Computed values

rhombohedral CsNa₂As in No. 166; PBEsol+D3; elastic tensor component C33: 14.26 GPa; elastic tensor component C44: 8.73 GPa; Poisson's ratio (Voigt–Reuss–Hill average): 0.178; longitudinal acoustic velocity (polycrystalline average): 2.997 km/s; vt (polycrystal): 1.876 km/s; θD from the mean sound velocity: 194.6 K
D1a WNi₄; GGA-PBEsol; elastic tensor component C33: 353.2 GPa; elastic tensor component C44: 159.8 GPa; Poisson's ratio (Voigt–Reuss–Hill average): 0.319; longitudinal acoustic velocity (polycrystalline average): 5.775 km/s; vt (polycrystal): 2.977 km/s; θD from the mean sound velocity: 442.7 K
tetragonal MgGa₂Se₄ in No. 111; GGA-PBEsol; elastic tensor component C33: 50.68 GPa; elastic tensor component C44: 21.99 GPa; Poisson's ratio (Voigt–Reuss–Hill average): 0.292; longitudinal acoustic velocity (polycrystalline average): 3.816 km/s; vt (polycrystal): 2.069 km/s; θD from the mean sound velocity: 235.6 K
tetragonal Ba₂MgSe₂F₂ in No. 115; r²SCAN; elastic tensor component C33: 65.32 GPa; elastic tensor component C44: 32.42 GPa; Poisson's ratio (Voigt–Reuss–Hill average): 0.276; longitudinal acoustic velocity (polycrystalline average): 4.197 km/s; vt (polycrystal): 2.334 km/s; θD from the mean sound velocity: 266.2 K
tetragonal Ir₈Cu in No. 139; GGA-PBEsol; elastic tensor component C33: 568.8 GPa; elastic tensor component C44: 212.5 GPa; Poisson's ratio (Voigt–Reuss–Hill average): 0.276; longitudinal acoustic velocity (polycrystalline average): 5.296 km/s; vt (polycrystal): 2.945 km/s; θD from the mean sound velocity: 406.5 K
Ba2RuHgN in P4/mmm; HSE; elastic tensor component C33: 275.5 GPa; elastic tensor component C44: 21.43 GPa; Poisson's ratio (Voigt–Reuss–Hill average): 0.285; longitudinal acoustic velocity (polycrystalline average): 3.627 km/s; vt (polycrystal): 1.989 km/s; θD from the mean sound velocity: 223.5 K
tetragonal SnO₂ in No. 122; HSE; elastic tensor component C33: 22.11 GPa; elastic tensor component C44: 7.53 GPa; Poisson's ratio (Voigt–Reuss–Hill average): 0.282; longitudinal acoustic velocity (polycrystalline average): 2.755 km/s; vt (polycrystal): 1.518 km/s; θD from the mean sound velocity: 176.4 K; vs observed: SnO2 (P42/mnm): Poisson's ratio 0.291 (polycrystal, 293 K), Debye temperature 570 K; SnO2 (rutile, P42/mnm): longitudinal speed of sound 7.02 km/s, transverse speed of sound 3.818 km/s (298 K, Hill average from single-crystal constants, ultrasonic pulse)
rhombohedral CaNiCl₆ in No. 148; HSE; elastic tensor component C33: 52.06 GPa; elastic tensor component C44: 17.76 GPa; longitudinal acoustic velocity (polycrystalline average): 3.907 km/s; vt (polycrystal): 2.167 km/s; θD from the mean sound velocity: 250.6 K
trigonal CoTeBr in No. 156; DFT-LDA; elastic tensor component C33: 24.88 GPa; elastic tensor component C44: 6.79 GPa; Poisson's ratio (Voigt–Reuss–Hill average): 0.293
rhombohedral ZnAl₄As₄Te in No. 160, fixed ZnAl₄As₄Se cell; GGA-PBEsol; elastic tensor component C33: 143.4 GPa; elastic tensor component C44: 31.18 GPa; Poisson's ratio (Voigt–Reuss–Hill average): 0.307; longitudinal acoustic velocity (polycrystalline average): 5.415 km/s; vt (polycrystal): 2.856 km/s; θD from the mean sound velocity: 335.4 K
trigonal Rh₂Ga₂Sn in No. 164; HSE; elastic tensor component C33: 265.3 GPa; elastic tensor component C44: 30.27 GPa; Poisson's ratio (Voigt–Reuss–Hill average): 0.357; longitudinal acoustic velocity (polycrystalline average): 4.833 km/s; vt (polycrystal): 2.282 km/s; θD from the mean sound velocity: 298.4 K
rhombohedral MgPb₃S₄ in No. 166; GGA-PBEsol; elastic tensor component C33: 99.49 GPa; elastic tensor component C44: 46.59 GPa; Poisson's ratio (Voigt–Reuss–Hill average): 0.286; longitudinal acoustic velocity (polycrystalline average): 3.953 km/s; vt (polycrystal): 2.164 km/s; θD from the mean sound velocity: 250.3 K
tetragonal Ba₂ZrPbO₆ in No. 123; GGA-PBEsol; elastic tensor component C33: 272.4 GPa; elastic tensor component C44: 71.11 GPa; Poisson's ratio (Voigt–Reuss–Hill average): 0.257; longitudinal acoustic velocity (polycrystalline average): 5.840 km/s; vt (polycrystal): 3.338 km/s; θD from the mean sound velocity: 446.8 K
RbPbBi in P63mc, on the lattice of RbSnBi; r²SCAN; elastic tensor component C33: 30.39 GPa; elastic tensor component C44: 13.03 GPa; Poisson's ratio (Voigt–Reuss–Hill average): 0.281; longitudinal acoustic velocity (polycrystalline average): 2.369 km/s; vt (polycrystal): 1.307 km/s; θD from the mean sound velocity: 125.6 K
trigonal Sr₃Mg₂Ag₂As₄ in No. 164; r²SCAN; elastic tensor component C33: 82.28 GPa; elastic tensor component C44: 34.97 GPa; Poisson's ratio (Voigt–Reuss–Hill average): 0.223; longitudinal acoustic velocity (polycrystalline average): 4.580 km/s; vt (polycrystal): 2.736 km/s; θD from the mean sound velocity: 308.0 K
LaNi2TaO6 in R3; r²SCAN; elastic tensor component C33: 192.8 GPa; elastic tensor component C44: 59.38 GPa; highest spin moment of any atom: 1.609 Bohr magnetons; Poisson's ratio (Voigt–Reuss–Hill average): 0.319; longitudinal acoustic velocity (polycrystalline average): 5.497 km/s; vt (polycrystal): 2.835 km/s